Task: estimate the DFT-r2SCAN result for monoclinic Ag$_3$InGa$_9$ (C2/m).
Answer: mean Bader charge (Ag) -0.24 e, mean Bader charge (In) 0.32 e and mean Bader charge (Ga) 0.04 e